First-principles data

r²SCAN+rVV10 run on Cs2PaS3 in C2/m finished: electron mass (at 9° from a) = 3.2 m_e, electron mass (at 9° from the normal to the ab plane) = 3.6 m_e, electron mass (along b) = 5.7 m_e